Simulation summary

Task: estimate the LAK on r2SCAN geometries result for an In atom (bonded to 6 O; 2.66 Å from the defect) at interstitial H (charge -1; as a hydroxyl; nearest metals Ga at 2.5 Å, In at 2.7 Å, Ga at 2.7 Å, Ga at 2.9 Å and Ga at 2.9 Å) in indium gallium oxide (amorphous, 1 In per 5 Ga) (remark: such values missed their lab check, which had only other elements; a learned potential made the glass; metals trap two of the electrons, and in HSE06 such forms are almost never as stable as charge +1).
Answer: ¹¹⁵In NQCC (C_Q) -265 MHz

Q: What does r2SCAN with semicore states give for an O atom (bonded to 1 In, 1 Ga and 1 Zn at 1.81 to 2.13 Å) in amorphous indium gallium zinc oxide with an atomic ratio of In:Ga:Zn = 1:3:6 (defect-free, quenched sample 5) (remark: such values missed their lab check; a learned potential made the glass; the sign means little, as η is near 1)?
A: The nuclear quadrupole coupling constant C_Q of ¹⁷O is -3.83 MHz.

Task: estimate the HSE06-D3(BJ)//r2SCAN+rVV10 result for the reaction SiH3CH3(g) → SiH3* + CH3* (dissociative adsorption; SiH3 goes to the Ge rest atom and CH3 to the Ge adatom) at an adatom and the nearest rest atom (bare Ge and bare Ge) on 2×2 adatom structure of clean Ge(111) (1.66 nm² cell) (remark: not checked against measurements).
Answer: adsorption energy prior to reaction, negative for binding -0.46 eV and energy of the product relative to the separated reactants -1.09 eV

Task: estimate the r2SCAN result for an O vacancy plus F close to the interface between amorphous Al₂O₃ and β-phase Ga₂O₃(2̄01) (0.7 Å into the amorphous Al2O3 from interface 2) (remark: one site in one model; a lower structure may be missing; not checked against measurements).
Answer: passivation reaction energy (negative if exothermic) exchanging atoms with F2 molecules (Fermi level at mid-gap of β-Ga2O3) -4.27 eV and passivation reaction energy (negative if exothermic) from HF, releasing 1/2 H2 (Fermi level at mid-gap of β-Ga2O3) -1.45 eV

Task: estimate the PBEsol on rescaled r2SCAN geometries result for a freestanding 1.78 nm thick membrane with (111) surface orientation, made of OsSi (space group #221) (21 atomic layers, both faces Si-terminated, 300 K, current along [1-21]) (remark: not checked against measurements).
Answer: width-normalized ballistic conductance at ΔEF = -0.2 eV 13.3 G₀/nm, width-normalized ballistic conductance at ΔEF = -0.1 eV 12.9 G₀/nm, width-normalized ballistic conductance at ΔEF = +0.1 eV 9.42 G₀/nm and width-normalized ballistic conductance at ΔEF = +0.2 eV 8.63 G₀/nm

Q: What does DD-r2SCAN give for a vacancy of Ca in CaF2 (space group Fm-3m) (net spin 0 μB at charge 0 and 1 μB at charge -1) (remark: a lower electronic state was found; one vibration describes it poorly; such values missed their lab check)?
A: The Huang–Rhys factor in charge state 0, starting from the geometry of charge state -1 is 190, the effective phonon energy at charge 0, 0/-1 configuration coordinate is 23 meV, the Huang–Rhys factor in charge state -1, starting from the geometry of charge state 0 is 180 and the effective phonon energy at charge -1, 0/-1 configuration coordinate is 35 meV.

Q: What does B2GP-PLYP-D3(BJ)//ωB97X-D3(BJ) give for gaseous MoF5(NiPr2) (name: (diisopropylamido)pentafluoromolybdenum) (remark: not checked against measurements; the ion is at best metastable)?
A: The ionization energy (adiabatic) is 9.26 eV.

Task: estimate the LAK on r2SCAN geometries result for a Ga atom (bonded to 4 O; 3.33 Å from the defect) at interstitial H (charge -1; as H on metal; nearest metals In at 1.9 Å, In at 1.9 Å, Ga at 2.3 Å, In at 3.2 Å and Ga at 3.3 Å) in indium gallium oxide (amorphous, 2 In per 1 Ga) (remark: such values missed their lab check; a learned potential made the glass; usually not the lowest form at this charge).
Answer: ⁷¹Ga NMR quadrupolar coupling parameter C_Q 24.8 MHz

Task: estimate the HSE06 result for N interstitial defect near the interface between SiO₂ and the underlying Si₃N₄ (3.1 Å into the amorphous Si3N4 from interface 1, bonded to 1 N + 2 Si at charge +1, bonded to 3 Si at charge -3) (remark: one site in one model; the glass itself may hold the carrier; this method missed its lab check).
Answer: (+1/0) charge transition level above the VBM of amorphous Si₃N₄ 0.87 eV, CTL (+1/0) depth below the a-Si₃N₄ CBM 3.58 eV, (+1/0) charge transition level above the VBM of amorphous SiO₂ 3.28 eV and CTL (+1/0) depth below the a-SiO₂ CBM 4.19 eV

Q: What does r2SCAN give for Ni at the coincidence interface of Mo(110) with N-terminated WC-type TaN(0001) (one solute atom per 1.05 nm², matched at 15:14 surface cells, rotated by 0.4°, TaN strained by 1.4% and -0.7%) (remark: not checked against measurements; an idealized interface, with no sites tried inside the TaN)?
A: The solute binding energy at the most stable site relative to a substitutional site in bulk Mo, negative if bound is -0.57 eV.

Task: estimate the transition-state theory with Eckart tunneling on r2SCAN-D4//ωB97X-D3(BJ) result for the protolysis reaction MoBr₄(g) + (CH₃)₃CNH₂(g) → Mo((CH₃)₃CNH)Br₃(g) + HBr(g) (remark: the same calculation in ωB97M-V missed its lab check on rates).
Answer: log10 k at 100 °C (high-pressure limit, k in cm³ molecule⁻¹ s⁻¹) -19.4, log10 k at 200 °C (high-pressure limit, k in cm³ molecule⁻¹ s⁻¹) -18.4, log10 k at 300 °C (high-pressure limit, k in cm³ molecule⁻¹ s⁻¹) -17.8 and log10 k at 400 °C (high-pressure limit, k in cm³ molecule⁻¹ s⁻¹) -17.3

Q: What does HSE06 give for B on C's site next to Cl on C's site in 4H-SiC (space group P63mc) (in its lowest form at each charge) (remark: its two charges lie on unlike sites or axes; not checked against measurements)?
A: The ε(+1/0) − E_VBM at ΔV/V = -1.5% (hydrostatic) is 2.404 eV, the ε(+1/0) − E_VBM at ΔV/V = +1.5% (hydrostatic) is 2.375 eV, the ε(+1/0) − E_VBM at -2% biaxial (001) strain is 2.403 eV, the ε(+1/0) − E_VBM at +2% biaxial (001) strain is 2.169 eV, the ε(+1/0) − E_VBM for the lowest-energy orientation under [100] uniaxial stress at -1% strain is 2.317 eV and the ε(+1/0) − E_VBM for the lowest-energy orientation under [100] uniaxial stress at +1% strain is 2.314 eV.

Task: estimate the transition-state theory on HSE06-D3(BJ)//r2SCAN+rVV10 result for the reaction CBr4(g) → CBr3* + Br* (dissociative adsorption; CBr3 goes to the Sb atom and Br to the In atom) at two bonded surface atoms (bare In and bare Sb) on InSb(110) surface without adsorbates (1.80 nm² cell) (remark: r2SCAN+rVV10 missed its lab check on barriers; its electronic state is in doubt; this method's largest rise lies between other states).
Answer: log10[k(300 °C)/s⁻¹], starting from an intermediate 7.8, log10[k(400 °C)/s⁻¹], starting from an intermediate 8.5 and log10[k(500 °C)/s⁻¹], starting from an intermediate 8.9

Task: estimate the HSE06 result for the Cᵢ–Pt_Si complex in Si (net spin 1 μB at charge +1 and 0 μB at charge 0, in a metastable form at charge 0) (remark: the same atoms are lower as another defect; a lower electronic state was found; such barriers missed their lab check, and real ones can be far lower).
Answer: Marcus activation energy for electron capture by the defect in charge state +1 1.16 eV, classical h⁺ capture barrier (CCD curve crossing, q_initial = 0) 0.31 eV and non-radiative hole-capture barrier by Marcus theory, starting from charge state 0 0.30 eV

Task: estimate the RPBE on r2SCAN geometries result for a vanadium dopant on a Mo site in MoC (space group #187) (remark: not checked against measurements).
Answer: solution energy of V relative to bulk V and bulk Mo 0.07 eV

Task: estimate the r2SCAN with semicore states result for a Zn atom (bonded to 4 O at 1.92 to 2.01 Å) in amorphous In-Ga-Zn oxide (In:Ga:Zn = 5:1:6) (defect-free, quenched sample 6) (remark: such values missed their lab check; a learned potential made the glass).
Answer: C_Q(⁶⁷Zn) 31.5 MHz